compound, symmetry, theory, remark, formation energy [eV per atom]
CIn2KP, "P4mm, tetragonal", LDA, doubtful: it relaxed to a cell whose proportions differ from the given one's by over 8%, 0.5
AlLaO6ScTi, "R3, rhombohedral", SevenNet-l3i5 (machine-learned potential), -, -3.1
COV2, "R-3m, rhombohedral", WC, doubtful: it includes the strain energy of another functional's geometry, -1.3
tungsten monophosphide, "F-43m, cubic", PET-OMat-S (machine-learned potential), -, 0.6